Simulation summary

MACE-MPA-0 (machine-learned potential) gives InGa3O6 (space group Cm) a cell volume per atom of 11.9 Å^3/atom.